First-principles data

With DFT (r2SCAN), we obtain for a Zn atom (bonded to 4 O; 3.34 Å from the defect) at an O vacancy (charge 0; the missing O was bonded to 2 In and 2 Zn; nearest metals In at 1.5 Å, Zn at 2.3 Å, In at 2.3 Å, Zn at 3.3 Å and Ga at 3.4 Å) in low-density a-InGaZnO4 (ρ = 5.24 g/cm³) (remark: not checked against measurements; a learned potential made the glass; with the core hole its sign may differ) a Zn 1s binding energy shift in the initial-state approximation, relative to the Zn mean in the pristine film of 0.19 eV and an initial-state ΔBE(Zn 1s) vs. the same atom without the defect of 0.54 eV.